Simulation summary

alpha-quartz SiO₂ (space group P3₂21, no. 154), Hf-Hf pair (Hf_{Si}–Hf_{Si}), charge +1, spin 1/2, about C1 symmetry, nucleus: Hf with 4 O at 1.90 to 2.08 Å, part of the defect, 2.08 Å from the atom with the most spin by DD-PBE0 on HSE06 geometries (remark: the isotropic part lacks core polarization) -> isotropic ¹⁷⁷Hf hyperfine coupling a -28.4 MHz, axial ¹⁷⁷Hf hyperfine coupling b (A∥ = a + 2b) 4.09 MHz
aqueous reaction [Ce(H₂O)₈]3+ + P₂O₇4- ⇄ [Ce(P₂O₇)(H₂O)₆]- + 2 H₂O, ligand, in any protonation state: pyrophosphate by LC-ωPBE-D3(BJ)/SMD//B3LYP-D4 with no outer waters (remark: the same calculation in ωB97M-V/SMD missed its lab check; the method's mean absolute error on like measurements is 10.4 log units) -> log10 of the binding constant at 25 °C 30.9
Cu (space group Fm3̄m, no. 225), Br interstitial, another low-energy site, Br kicks out an Cu and takes its site, Br next to 9 Cu, host Cu displaced off lattice sites, 0.53 Å from the nearest ideal Cu site by r²SCAN (remark: not checked against measurements; the small cell strains the interstitial, raising its energy) -> relative energy (above r2SCAN's most stable site, which has Br next to 6 Cu, host Cu displaced off the lattice sites; without zero-point energy) 0.08 eV
gaseous TiF4(CO), name: carbonyltetrafluorotitanium by binary-encounter-Bethe (BEB) theory on G0W0 levels//ωB97X-D3(BJ) (remark: not checked against measurements) -> total electron-impact ionization cross section at 200 eV 9.59 Å², total electron-impact ionization cross section at 500 eV 6.36 Å², total electron-impact ionization cross section at 1000 eV 4.06 Å²
reaction SiH₃CH₃* → SiH₂CH₃* + H* on Si-terminated PtSi(011) (axes b < a < c) precovered with 17.7 Pt per nm², slab cell with a surface area of 1.58 nm² by r²SCAN+rVV10//rev-vdW-DF2 (remark: the same calculation in rev-vdW-DF2 missed its lab check on clean surfaces' barriers; no saddle was found on the path) -> energy of the proposed path's top relative to the gas-phase reactant -0.49 eV, energy of the proposed path's top less that on the clean surface, both relative to the gas -0.39 eV
rutile TiO2 (space group P42/mnm), Ir on Ti's site, charge +3, spin 1, about D2h symmetry, nucleus: Ir with 6 O at 1.88 to 1.89 Å, part of the defect and with the most spin by PBEsol on HSE06 geometries (remark: the ground state is unsure) -> net spin on the atom (in its Voronoi cell) 0.892 electrons
aqueous oxidation of the Si-C bond in Si(OH)₂F-CH₂SiH₃, a cluster model of SiC or SiCO, by H₂O₂, 3 additional explicit water molecules, 1 M etchant, stepwise oxidation by LC-ωPBE-D3(BJ)/SMD//B3LYP-D4 (remark: this method missed its lab check) -> Gibbs energy of the reactant complex relative to the separated reactants (25 °C) 25.1 kJ/mol, Gibbs energy of the intermediate relative to the separated reactants (adduct, 25 °C) 69.0 kJ/mol, Gibbs energy of the second transition state relative to the separated reactants (C-O forms, Si-C breaks, O-O breaks and H transfer, 25 °C) 167.9 kJ/mol, Gibbs energy of the product complex relative to the separated reactants (25 °C) -289.5 kJ/mol
bare hexagonal La2O3(0001), ordered monolayer of the sulfonic acid C18H38O3S (R-SO3H → RSO3* + H*, R = octadecyl, H* on a surface anion), 2.99 molecules per nm², 2 per cell by optB88-vdW on rev-vdW-DF2 geometries (remark: this kind of calculation missed its lab check; such changes were mostly too negative; includes a rearrangement of the surface) -> change in work function on coating (the step in the vacuum level, with no band bending) -0.88 eV
gas-phase protolysis MoO2(acac)2 + HN(CH3)2 → MoO2(N(CH3)2)(acac) + Hacac, Hacac: acetylacetone (enol), acac: acetylacetonate by r²SCAN-D4//ωB97X-D3(BJ) (remark: the same calculation in ωB97M-V missed its lab check on activation energies; the saddle lies below the separated products) -> activation enthalpy at 298 K (from separated reactants, singlet path) 8.6 kJ/mol
a (110) superlattice of perovskite BaTiO3 and BaSnO3, 3 and 1 cation planes in turn, stress-free, space group Pmm2 by HSE06 on r²SCAN+rVV10 geometries (remark: not checked against measurements) -> calculated band gap 3.84 eV
B on the Si site at the Pnma NiSi(010)/Ta-terminated WC-type TaN(0001) coincidence interface, interfacial solute density of one atom per 1.42 nm², 5:19 surface cells in coincidence at 7.4°, TaN side strained by 3.5% and -3% by GGA-PBEsol (remark: the same calculation in r2SCAN missed its lab check; an idealized interface, with no sites tried inside the TaN; the conductor would break within itself first) -> Rice-Wang change in the work of separation per solute atom (negative if embrittling) (solute on the NiSi fracture surface) -0.13 eV
α-Al₂O₃ (space group R3̄c, no. 167), Ni interstitial, net magnetization 0 μB (q = 0), 1 μB (q = -1) by HSE06 (remark: one charge is never the lowest (negative U)) -> transition level above valence band (0/-1) 8.01 eV, transition level below conduction band (0/-1) 0.10 eV
additional S atom in a-Ta₃₆Si₁₄N₅₀, averaged over cells by r²SCAN (remark: not checked against measurements; a cell of the glass isn't fully settled; the settled glass's own saddles weren't calculated, which makes the barrier unsure; a most stable site has a host atom moved to another place, and a lower one may have been missed; leaves out a cell with no converged saddle; a learned potential made the glass) -> zero-point correction to the activation energy of diffusion -0.02 eV
gaseous PHCl, name: chlorohydridophosphorus by G0W0@ωB97X-D3(BJ)//ωB97X-D3(BJ) (remark: not checked against measurements) -> binding energy of occupied level 7 (counted from the highest, with levels of like energy grouped) 14.7 eV, binding energy of occupied level 8 (counted from the highest, with levels of like energy grouped) 19.4 eV, binding energy of occupied level 9 (counted from the highest, with levels of like energy grouped) 20.2 eV, binding energy of occupied level 10 (counted from the highest, with levels of like energy grouped) 26.2 eV
beta-SiC, Pt atom occupying a Si lattice site, net magnetization 1 μB (q = +1), 2 μB (q = 0) by HSE06 (remark: the spin is unsure) -> transition level above valence band (+1/0) 1.21 eV, transition level below conduction band (+1/0) 1.02 eV
C (space group Fd-3m), Pt on C's site, charge +1, spin 1/2, about C3v symmetry, nucleus: C with 4 C at 1.52 to 1.55 Å, 2.26 Å from the atom with the most spin, mean of 3 alike by PBEsol on HSE06 geometries -> isotropic ¹³C hyperfine coupling a 32.4 MHz, axial ¹³C hyperfine coupling b (A∥ = a + 2b) 3.67 MHz, net spin on the atom (in its Voronoi cell) 0.031 electrons
Hf replacing Si near the interface of (100)-oriented orthorhombic Hf₀.₅Zr₀.₅O₂ on amorphous SiO₂, interface 2, depth 1.0 Å into a-SiO₂, 5 oxygen neighbors by r²SCAN (remark: one site in one model; shallow levels aren't counted) -> stable charge with the Fermi level at the VBM of orthorhombic Hf0.5Zr0.5O2 2 e, stable charge with the Fermi level at the CBM of orthorhombic Hf0.5Zr0.5O2 0.00 e
amorphous In-Zn oxide (In:Zn = 2:1), In atom (bonded to 5 O; to 6 O without the defect; 2.38 Å from the defect) at an O vacancy (charge +2; the missing O was bonded to 2 In and 2 Zn; nearest metals Zn at 2.1 Å, In at 2.4 Å, Zn at 2.5 Å, In at 2.7 Å and In at 3.2 Å) by r²SCAN (remark: such values missed their lab check, which had only other elements; a learned potential made the glass) -> quadrupole coupling C_Q of ¹¹⁵In -291 MHz, field-gradient asymmetry η 0.71
C-type Y₂O₃, N-Si pair (N_{O}–Si_{Y}), charge 0, on the Y site with 6 O at 2.25 to 2.33 Å, atom: N with 1 Si at 1.74 Å and 3 Y at 2.43 to 2.48 Å, part of the defect by r²SCAN -> Bader charge of N (ground state) -2.11 e
β-Si3N4(0001) with 6.0 NH2 and 6.0 NH per nm², etch step (*N)2(*NH)Sn(NH2) + HF(g) → (*N)2(*NH)SnF + NH3(g) (HF replacing NH2; Sn in place of the reacting Si atom), 1.50 nm² cell by transition-state theory on HSE06-D3(BJ)//r²SCAN+rVV10 (remark: r2SCAN+rVV10 missed its lab check on barriers) -> log10 of the rate of crossing the barrier in s⁻¹ (from the gas at 1 Torr, per free site, 600 °C) 4.9, log10 of the rate constant of crossing the barrier in s⁻¹ (from the adsorbed state, 25 °C) 6.3, log10 of the rate constant of crossing the barrier in s⁻¹ (from the adsorbed state, 250 °C) 9.0, log10 of the rate constant of crossing the barrier in s⁻¹ (from the adsorbed state, 600 °C) 10.4
Sn_3 on clean Ge(100)-p(2×2) with buckled dimers, most stable isomer lying flat on the surface by r²SCAN+rVV10 (remark: the flat form isn't level) -> shortest Sn-Sn distance within the cluster 3.09 Å, shortest distance to a surface Ge atom 2.74 Å, net Bader charge on the cluster 0.86 e, net Hirshfeld spin moment on the cluster 0.0 μB, adhesion energy against the free cluster frozen in this shape (positive if bound) 6.76 eV
surface reaction TiF₄* + SiI₃* ⟶ TiF₃* + SiFI₃* on the Si/Ti-terminated Ti₅Si₃(0001) slab by RPBE//rev-vdW-DF2 (remark: this method puts whole depositions too far uphill; the program warned about an electronic state) -> reaction energy (each species adsorbed separately) 1.49 eV
the transition state of the gas-phase ligand exchange PtH2(CH3)Cp + SiH4 → PtH3Cp + SiH3CH3, singlet path by ωB97X-D3(BJ) -> magnitude of the imaginary frequency 321 cm-1, Pt-Si distance (additional bond between the two reactants) 2.28 Å, Pt-Si Mayer bond order (additional bond between the two reactants) 0.63, Pt-H distance (additional bond between the two reactants) 1.97 Å, Pt-H Mayer bond order (additional bond between the two reactants) 0.19, total Hirshfeld charge on the first reactant's atoms -0.08 e
S substituted at Ni sites of the NiAl(110)/wurtzite AlN(0001̄) coincidence interface, N-terminated on the AlN side, interfacial solute density of one atom per 0.93 nm², 8:11 surface cells in coincidence at 12.4°, AlN side strained by 3.7% and -2.7% by RPBE (remark: the same calculation in r2SCAN missed its lab check; an idealized interface, with no sites tried inside the AlN; the conductor would break within itself first) -> Rice-Wang change in the work of separation per solute atom (negative if embrittling) (solute on the NiAl fracture surface) -0.72 eV
an extra F atom in amorphous Al60Ti40, in one cell, at the most stable site, with nearby atoms Ti 2.00, Ti 2.03, Ti 2.06, Ti 2.08 Å away by r²SCAN (remark: a learned potential made the glass) -> vibrational frequency of F in the fixed host (lowest of three modes) 297 cm⁻¹, vibrational frequency of F in the fixed host (middle of three modes) 344 cm⁻¹, vibrational frequency of F in the fixed host (highest of three modes) 496 cm⁻¹
m-HfO₂(1̄11) surface without adsorbates, band of the rock of CH3 bonded to Si (mixed with the antisymmetric Si-C stretch of CH3 bonded to Si; the 3rd highest in wavenumber of 3 such; 3 modes per cell) at the reacting site after the step SiMe3Cl → SiMe3* + Cl*, 1.3 nm² per periodic cell by rev-vdW-DF2 (remark: not checked against measurements; the product may have lower forms) -> infrared intensity (per cell, field normal to the surface) 0.9 km/mol
bare Si(100), with buckled dimers (p(2×2)), band of the antisymmetric N-C stretch of CH3 bonded to N (the highest in wavenumber of 3 such; one mode per cell) at the reacting site after the step HfCp(NMe2)3 → Hf(C5H5)(NMe2)2* + NMe2*, 1.2 nm² cell by rev-vdW-DF2 (remark: the product may have lower forms) -> harmonic wavenumber 1156 cm-1
c-In₂O₃, F-vacancy pair (F_{O}–V_{In}), 6-fold O-coordinated In site, mean distance 2.19 Å, total magnetic moment 2 μB for q = +2 and 1 μB for q = +1 by DD-r²SCAN (remark: the same atoms are lower as another defect; such values missed their lab check) -> vertical emission energy if radiative (electron capture at charge +2) 1.18 eV, vertical photoionization energy (electron release from charge +1) 3.42 eV
amorphous In-Ga-Zn oxide (In:Ga:Zn = 1:4:1), O atom (bonded to 2 In and 1 Ga at 1.83 to 2.14 Å), defect-free, quenched sample 7 by HSE06 on r²SCAN geometries (remark: such values missed their lab check; a learned potential made the glass) -> quadrupole coupling C_Q of ¹⁷O 5.79 MHz
amorphous indium-gallium oxide (1:2 In:Ga), O atom (neighbours Ga at 1.94 Å (which has 6 O), In at 2.19 Å (5 O), In at 2.22 Å (6 O), In at 2.27 Å (6 O); 2.46 Å from the defect) at interstitial H (charge -1; as H on metal; nearest metals In at 1.7 Å, In at 2.3 Å, Ga at 3.0 Å, In at 3.1 Å and Ga at 3.1 Å) by LAK ΔSCF on r²SCAN geometries (remark: not checked against measurements; a learned potential made the glass; usually not the lowest form at this charge; without the cell's charged background, about 0.2 eV higher per unit of positive charge) -> core-level O 1s binding-energy shift (relative to its element's mean in the defect-free film) -0.92 eV
CH₃N(CH₂)CH₂CH₂N(CH₃)CH₃ adsorbate on the CoAl(110) slab with mixed Al–Co termination and a pre-existing I adlayer of 2.2 atoms/nm², slab cell with a surface area of 0.91 nm² by rev-vdW-DF2 -> net Bader charge on the adsorbate -0.48 e, work function change on adsorption -1.32 eV, highest harmonic wavenumber of the adsorbate 3047 cm-1
6-cation-layer rutile (P42/mnm) SnO₂(100) slab in vacuum, oxygen added in peroxide form, 1 O per side in a 30 Å² (2×1) cell by r²SCAN+rVV10 (remark: not checked against measurements) -> surface energy (mean of both faces, relative to the crystal and free O2 at 0 K) 2.27 J/m², energy relative to the bulk rutile (P42/mnm) phase and free O2 at 0 K 719.2 meV per cation, energy change from the bare film (per O added as a peroxide, taking up O2, negative if favorable) 1.125 eV, magnitude of the difference between its faces' vacuum levels 0.02 eV, change in ionisation energy from the bare film (from the bulk band edge, mean of both faces) 0.78 eV